First-principles data

HCO on F/Ir(111) at an F precoverage of 13.6 atoms/nm², simulation cell of 1.03 nm² in the surface plane by RPBE//rev-vdW-DF2 (remark: the same calculation in rev-vdW-DF2 missed its lab check on clean surfaces) => formation energy referenced to gas-phase CH4, H2O and H2 1.74 eV, adsorption energy penalty vs. the clean surface (positive = weaker binding) -0.05 eV
chlorine substituting for oxygen in amorphous InGaZnO4 generated with a cooling rate of 270 K/ps, on the oxygen site formerly bound to gallium at 1.87 Å, zinc at 2.03 and 2.05 Å and indium at 2.26 Å, Fermi energy at the conduction band edge, with respect to ½Cl2 and ½O2 by r²SCAN (remark: a learned potential made the glass; not checked against measurements; one site in one model; includes a lasting rearrangement of the glass) => E^f (q = +1) 1.23 eV